Calculated properties

When Pb₃MgSnS₅ [I4mm] ((100) biaxial strain, ε = +1%) is calculated with DFT (PBEsol), the cell volume per atom is 24.4 Å³ per atom.